DFT results

- GaMg2CsSe4 (I-42m): PET-OMAD-S (machine-learned potential) lowest ω_opt(Γ) (< 0 if imaginary) 37.81 cm⁻¹
- beryllium telluride (F-43m), +0.75% [001] uniaxial strain: GLLB-SC calculated VBM–CBM gap 3.1 eV; vs experimental value: unstrained BeTe (F-43m): band gap 2.8 eV (indirect)
- AgScS2 (R-3m): PBEsol hole effective mass (harmonic mean over directions) 0.430 m0, elastic stiffness c11 80.94 GPa, elastic stiffness c12 31.20 GPa, elastic stiffness c13 52.30 GPa, elastic stiffness c33 228.2 GPa
- NiPd2Ta (P4/mmm): HSE06 lowest ω_opt(Γ) (< 0 if imaginary) 100.0 cm⁻¹